First-principles data

## rhombohedral perovskite AlLaO3, nitrogen–vacancy complex (N(O)–Va(Al)), minimum-energy configuration at every charge state
HSE06 results
remark: rough, as the host's stress is far from linear; the supercell may bias an open shell's anisotropy; not checked against measurements
change in formation energy at a hydrostatic volume change of -1.5% (charge +1, Fermi level at the valence band top): 105 meV
change in formation energy at a hydrostatic volume change of +1.5% (charge +1, Fermi level at the valence band top): -126 meV
change in formation energy at +2% biaxial strain in the (001) plane (charge +1, Fermi level at the valence band top): -318 meV
change in formation energy at -1% strain under uniaxial stress along [100] in the most favourable orientation (charge +1, Fermi level at the valence band top): 79 meV
change in formation energy at +1% strain under uniaxial stress along [100] in the most favourable orientation (charge +1, Fermi level at the valence band top): -47 meV

## monoclinic ZrO2, aluminum–carbon complex (Al(Zr)–C(O)), minimum-energy configuration at every charge state
HSE06 results
remark: not checked against measurements
change in formation energy at a hydrostatic volume change of -1.5% (charge +3, Fermi level at the valence band top): 43 meV
change in formation energy at a hydrostatic volume change of +1.5% (charge +3, Fermi level at the valence band top): -111 meV
change in formation energy at -2% biaxial strain in the (001) plane (charge +3, Fermi level at the valence band top): -29 meV
change in formation energy at +2% biaxial strain in the (001) plane (charge +3, Fermi level at the valence band top): -212 meV
change in formation energy at -1% strain under uniaxial stress along [100] (charge +3, Fermi level at the valence band top): -20 meV
change in formation energy at +1% strain under uniaxial stress along [100] (charge +3, Fermi level at the valence band top): -18 meV

## zircon-type HfSiO4, fluorine–silicon complex (F(O)–Si(Hf)), minimum-energy configuration at every charge state
HSE06 results
remark: not checked against measurements
change in formation energy at a hydrostatic volume change of -1.5% (charge -1, Fermi level at the valence band top): 185 meV
change in formation energy at a hydrostatic volume change of +1.5% (charge -1, Fermi level at the valence band top): -202 meV
change in formation energy at -2% biaxial strain in the (001) plane (charge -1, Fermi level at the valence band top): 231 meV
change in formation energy at +2% biaxial strain in the (001) plane (charge -1, Fermi level at the valence band top): -330 meV
change in formation energy at -1% strain under uniaxial stress along [100] in the most favourable orientation (charge -1, Fermi level at the valence band top): 53 meV
change in formation energy at +1% strain under uniaxial stress along [100] in the most favourable orientation (charge -1, Fermi level at the valence band top): -80 meV

## wurtzite GaN, calcium–gallium complex (Ca(Ga)–Ga(i)), minimum-energy configuration at every charge state
HSE06 results
remark: not checked against measurements
change in formation energy at a hydrostatic volume change of -1.5% (charge +2, Fermi level at the valence band top): 396 meV
change in formation energy at a hydrostatic volume change of +1.5% (charge +2, Fermi level at the valence band top): -385 meV
change in formation energy at -2% biaxial strain in the (001) plane (charge +2, Fermi level at the valence band top): 841 meV
change in formation energy at +2% biaxial strain in the (001) plane (charge +2, Fermi level at the valence band top): -547 meV
change in formation energy at -1% strain under uniaxial stress along [100] in the most favourable orientation (charge +2, Fermi level at the valence band top): 213 meV
change in formation energy at +1% strain under uniaxial stress along [100] in the most favourable orientation (charge +2, Fermi level at the valence band top): -70 meV

## 4H-SiC, nitrogen–nitrogen complex (N(i)–N(i)), minimum-energy configuration at every charge state
HSE06 results
remark: not checked against measurements
change in formation energy at a hydrostatic volume change of -1.5% (charge 0): 403 meV
change in formation energy at a hydrostatic volume change of +1.5% (charge 0): -392 meV
change in formation energy at -2% biaxial strain in the (001) plane (charge 0): 1000 meV
change in formation energy at -1% strain under uniaxial stress along [100] in the most favourable orientation (charge 0): 89 meV
change in formation energy at +1% strain under uniaxial stress along [100] in the most favourable orientation (charge 0): -391 meV

## hexagonal La2O3, germanium–germanium complex (Ge(La)–Ge(La)), minimum-energy configuration at every charge state
HSE06 results
remark: not checked against measurements
change in formation energy at a hydrostatic volume change of -1.5% (charge -2, Fermi level at the valence band top): 118 meV
change in formation energy at a hydrostatic volume change of +1.5% (charge -2, Fermi level at the valence band top): -158 meV
change in formation energy at +2% biaxial strain in the (001) plane (charge -2, Fermi level at the valence band top): -415 meV
change in formation energy at -1% strain under uniaxial stress along [100] in the most favourable orientation (charge -2, Fermi level at the valence band top): -124 meV
change in formation energy at +1% strain under uniaxial stress along [100] in the most favourable orientation (charge -2, Fermi level at the valence band top): -115 meV

## alpha-Al2O3 (R-3c), carbon–carbon complex (C(Al)–C(O)), minimum-energy configuration at every charge state
HSE06 results
remark: not checked against measurements
change in formation energy at a hydrostatic volume change of -1.5% (charge -3, Fermi level at the valence band top): 366 meV
change in formation energy at a hydrostatic volume change of +1.5% (charge -3, Fermi level at the valence band top): -376 meV
change in formation energy at -2% biaxial strain in the (001) plane (charge -3, Fermi level at the valence band top): 637 meV
change in formation energy at +2% biaxial strain in the (001) plane (charge -3, Fermi level at the valence band top): -1364 meV
change in formation energy at -1% strain under uniaxial stress along [100] in the most favourable orientation (charge -3, Fermi level at the valence band top): 30 meV
change in formation energy at +1% strain under uniaxial stress along [100] in the most favourable orientation (charge -3, Fermi level at the valence band top): -302 meV

## monoclinic HfO2 (P21/c), sulfur–vacancy complex (S(O)–Va(Hf)), minimum-energy configuration at every charge state
HSE06 results
remark: not checked against measurements
change in formation energy at a hydrostatic volume change of -1.5% (charge -4, Fermi level at the valence band top): 171 meV
change in formation energy at a hydrostatic volume change of +1.5% (charge -4, Fermi level at the valence band top): -154 meV
change in formation energy at -2% biaxial strain in the (001) plane (charge -4, Fermi level at the valence band top): 726 meV
change in formation energy at +2% biaxial strain in the (001) plane (charge -4, Fermi level at the valence band top): -693 meV
change in formation energy at -1% strain under uniaxial stress along [100] (charge -4, Fermi level at the valence band top): 157 meV
change in formation energy at +1% strain under uniaxial stress along [100] (charge -4, Fermi level at the valence band top): -170 meV